Q: What does ωB97M-V//r2SCAN+rVV10 give for the reaction O-H* + RuCpEt(CO)2 → O-RuEt(CO)2* + CpH (RuCpEt(CO)2 = dicarbonyl(cyclopentadienyl)(ethyl)ruthenium) on methylated a-SiO2 (SiOCH model) with 2.8 Si-CH3 and 1.4 OH per nm² (1.45 nm² supercell) (remark: not checked against measurements; one patch of a glass that a learned potential made; the slab may have a lower form)?
A: The ΔEr for forming the adsorbed products from the non-interacting reactants is 0.31 eV, the ΔEr for non-interacting reactants going to non-interacting products is 1.43 eV and the desorption energy of the gaseous by-product is 1.12 eV.